Calculated properties

HSE06 at r²SCAN's lattice run on InP, complex formed by a beryllium substitutional on indium and a phosphorus vacancy, charge +2, C3v symmetry, local vibrational mode: the 3rd highest of 4 found about its light atoms, in a phonon gap (remark: its lab check passed, but had no case like this; the defect has a further local mode, which wasn't calculated; further local modes may be missing) finished: harmonic vibrational frequency (64-site supercell, single k-point) = 265 cm^-1
ωB97X-D3(BJ) run on complex formed between Nb(CH3O)5 and NH2 prior to the gas-phase abstraction yielding Nb(CH3O)4(HCHO) and NH3, spin doublet finished: interatomic distance R(C-H) for the bond cleaved during the reaction = 1.11 Å, C-H Mayer bond order (bond broken by the reaction) = 0.97, distance between the N and H atoms that become bonded in the reaction = 3.00 Å, N–H Mayer BO (bond made in the reaction) = 0.00
r2SCAN run on amorphous ternary oxide containing indium and gallium in a mole ratio of 1 to 1, O atom (bonded to 2 In and 1 Ga; 1.80 Å from the defect) at interstitial H (charge +1; as a hydroxyl; nearest metals In at 2.7 Å, In at 2.7 Å, In at 2.8 Å, Ga at 3.0 Å and Ga at 3.4 Å) (remark: such values missed their lab check; a learned potential made the glass) finished: ¹⁷O quadrupolar coupling constant C_Q = 3.25 MHz, quadrupolar asymmetry parameter ηQ = 0.70
r2SCAN run on amorphous ternary oxide containing indium and zinc in a mole ratio of 5 to 1, O atom (neighbours In at 2.12 Å (which has 6 O), In at 2.19 Å (5 O), In at 2.23 Å (6 O), In at 2.23 Å (5 O); 2.9 Å from the defect) at an O vacancy holding one H (charge +1; as H on metal; the missing O was bonded to 3 In; nearest metals In at 2.0 Å, In at 2.0 Å, In at 2.2 Å, Zn at 3.3 Å and In at 3.6 Å) (remark: such values missed their lab check; a learned potential made the glass) finished: ¹⁷O quadrupolar coupling constant C_Q = -2.55 MHz, quadrupolar asymmetry parameter ηQ = 0.49
r²SCAN+rVV10 run on a shorted capacitor of wurtzite Al0.67Sc0.33N (0001) between Mo(110) electrodes, 8 cation planes thick, ordered alloy with zigzag chains of the rarer cation, bcc Mo strained to fit the film, single domain, with Si in place of all the outermost cations at its top interface, polarized away from the top interface (remark: not checked against measurements) finished: mean bulk cation–anion polar displacement along the out-of-plane direction = 0.50 Å
r2SCAN run on α-quartz SiO2 (P3221), As on Si's site next to C on O's site, net spin 1 μB at charge 0 and 0 μB at charge -1 (remark: it has rearranged away from the named sites; this method missed its lab check) finished: acceptor ionization energy (0/−) = 4.39 eV, acceptor level (0/−) below Ec = 2.22 eV
DD-RSH-CAM run on ZnTe (F-43m), Ir on Zn's site (remark: spin-orbit coupling matters here, and is left out; less sure for a partly filled d or f shell) finished: donor level (+/0) above Ev = 0.35 eV, donor ionization energy (+/0) = 2.46 eV, acceptor ionization energy (0/−) = 1.55 eV, acceptor level (0/−) below Ec = 1.26 eV
ωB97M-V/SMD//B3LYP-D4 with no outer waters and a literature proton hydration energy run on loss of H⁺ from the neutral complex [Pt(SO4)(H2O)3] to give [Pt(SO4)(OH)(H2O)2]⁻ in water, ligand, in any protonation state: sulfate (remark: this method missed its lab check; the method's mean absolute error on like measurements is 4.1 log units) finished: acid dissociation exponent at 25 °C = 1.3, standard molar Gibbs energy of reaction at 25 °C = 7.5 kJ mol⁻¹
r2SCAN run on amorphous In-Ga-Zn oxide (In:Ga:Zn = 1:4:1), Zn atom (bonded to 3 O and 1 H; to 4 O without the defect; 1.80 Å from the defect) at interstitial H (charge -1; as H on metal; nearest metals Ga at 1.6 Å, Zn at 1.8 Å, Ga at 2.8 Å, Ga at 2.9 Å and Ga at 3.0 Å) (remark: not checked against measurements; a learned potential made the glass; usually not the lowest form at this charge; without the cell's charged background, about 0.2 eV higher per unit of positive charge; with the core hole its sign may differ) finished: initial-state ΔBE(Zn 1s) vs. the Zn mean in the defect-free film = -0.24 eV, ΔEB(Zn 1s, initial state) with respect to the same site in the defect-free cell = 0.14 eV
binary-encounter-Bethe (BEB) theory on G0W0 levels//ωB97X-D3(BJ) run on gaseous Ru(allyl)I(CO)2, name: (allyl)dicarbonyliodoruthenium (remark: not checked against measurements) finished: total electron ionization cross section at 10 eV = 1.03 Å², total electron ionization cross section at 12 eV = 2.91 Å², total electron ionization cross section at 15 eV = 5.88 Å², total electron ionization cross section at 20 eV = 11.0 Å², total electron ionization cross section at 30 eV = 18.6 Å², total electron ionization cross section at 50 eV = 24.3 Å²
harmonic transition-state theory on r²SCAN+rVV10//rev-vdW-DF2 run on the reaction CH3CH2I* → CH2CH2I* + H* on Ru(0001) precovered with 1.9 (MeCp) per nm², 1.59 nm² cell (remark: the same calculation in rev-vdW-DF2 missed its lab check on clean surfaces' barriers; an adsorbed state may be short-lived; the saddle is mainly another motion than the bond's breaking; further bonds break past the saddle) finished: log10 of the reverse rate constant in s⁻¹ at 300 °C, per site at unit coverages = 12.6
LAK on r²SCAN geometries run on amorphous ternary oxide containing indium and gallium in a mole ratio of 2 to 1, Ga atom (with a share of the trapped electrons; neighbours O at 1.96, 2.00, 2.02 and 2.02 Å; nearest metal In at 2.77 Å; 1.91 Å from the defect) at an O vacancy holding one H (charge -1; as H on metal; the missing O was bonded to 1 In and 2 Ga; nearest metals In at 1.7 Å, Ga at 1.9 Å, Ga at 2.4 Å, In at 3.2 Å and Ga at 3.4 Å) (remark: such values missed their lab check; a learned potential made the glass; it may ionize in a larger cell; metals trap two of the electrons, and in HSE06 such forms are almost never as stable as charge +1) finished: ⁷¹Ga C_Q = 11.9 MHz, quadrupolar asymmetry parameter ηQ = 0.28